First-principles data

PBEsol+D3(BJ)-ATM predicts that GaAlBN3 in Imm2 has a frequency of the lowest Γ-point optical mode (negative values denote imaginary frequencies) of 202.6 cm^-1, a relative permittivity εr (electronic contribution, averaged over directions) of 5.165 and a directionally averaged long-wavelength refractive index of 2.273.
GGA-PBEsol predicts that CaHfN2 in P4/nmm has a frequency of the lowest Γ-point optical mode (negative values denote imaginary frequencies) of -33.19 cm^-1, a relative permittivity εr (electronic contribution, averaged over directions) of 6.770 and a directionally averaged long-wavelength refractive index of 2.602.